Simulation summary

HSE06 predicts that a defect pair of interstitial hydrogen and interstitial oxygen in 4H-silicon carbide in P6<sub>3</sub>mc (4H polytype, charge 0, spin 1/2, about C1 symmetry, nucleus: Si with 4 C at 1.87 to 1.90 Å, 2.75 Å from the atom with the most spin) (remark: this charge is never the stable one; the isotropic part lacks core polarization) has an isotropic ²⁹Si hyperfine coupling a of 2.56 MHz and an axial ²⁹Si hyperfine coupling b (A∥ = a + 2b) of -2.37 MHz. DD-PBE0 on HSE06 geometries predicts that Al on Si's site next to interstitial Ni in diamond cubic Si in Fd-3m (charge 0, spin 1/2, about Cs symmetry, nucleus: Si with 4 Si at 2.34 to 2.36 Å, 4.51 Å from the atom with the most spin, mean of 2 alike) (remark: the isotropic part lacks core polarization) has an isotropic ²⁹Si hyperfine coupling a of -12.7 MHz and an axial ²⁹Si hyperfine coupling b (A∥ = a + 2b) of -3.44 MHz. PBEsol on HSE06 geometries predicts that Mg on Si's site in alpha-quartz SiO2 in P3221 (charge -1, spin 1/2, about C1 symmetry, nucleus: Si with 4 O at 1.56 to 1.64 Å, 3.65 Å from the atom with the most spin) (remark: HSE06, which gave the structure, may spread the hole too far; the isotropic part lacks core polarization) has an isotropic ²⁹Si hyperfine coupling a of 4.09 MHz and an axial ²⁹Si hyperfine coupling b (A∥ = a + 2b) of -0.26 MHz. PBEsol on HSE06 geometries predicts that a magnesium-for-silicon substitution in beta-silicon nitride in P6<sub>3</sub>/m (charge 0, spin 1, about Cs symmetry, nucleus: Si with 4 N at 1.65 to 1.77 Å, 3.56 Å from the atom with the most spin, mean of 2 alike) (remark: the isotropic part lacks core polarization) has an isotropic ²⁹Si hyperfine coupling a of 3.16 MHz and an axial ²⁹Si hyperfine coupling b (A∥ = a + 2b) of -0.13 MHz. DD-PBE0 on HSE06 geometries gives a silicon vacancy in zinc-blende Si<sub>0.5</sub>Ge<sub>0.5</sub> (an ordered alloy, charge +1, spin 1/2, about C3v symmetry, nucleus: Si with 4 Ge at 2.40 to 2.41 Å, 2.41 Å from the atom with the most spin, mean of 3 alike) (remark: sensitive to the k-mesh; the isotropic part lacks core polarization) an isotropic ²⁹Si hyperfine coupling a of -9.93 MHz and an axial ²⁹Si hyperfine coupling b (A∥ = a + 2b) of -4.11 MHz. DD-PBE0 on HSE06 geometries predicts that Fe on Si's site in Si2N2O in Cmc21 (charge 0, spin 2, about C1 symmetry, nucleus: Si with 1 O at 1.61 Å and 3 N at 1.72 to 1.73 Å, 3.01 Å from the atom with the most spin) (remark: the isotropic part lacks core polarization) has an isotropic ²⁹Si hyperfine coupling a of -7.32 MHz and an axial ²⁹Si hyperfine coupling b (A∥ = a + 2b) of -0.72 MHz. HSE06 predicts that antisite silicon on the hafnium sublattice in hafnon (hafnium orthosilicate) (charge +2, spin 1, about C1 symmetry, nucleus: Si with 4 O at 1.57 to 1.67 Å, 3.29 Å from the atom with the most spin) (remark: a lower, rearranged state exists; the isotropic part lacks core polarization) has an isotropic ²⁹Si hyperfine coupling a of 14.2 MHz and an axial ²⁹Si hyperfine coupling b (A∥ = a + 2b) of 0.40 MHz.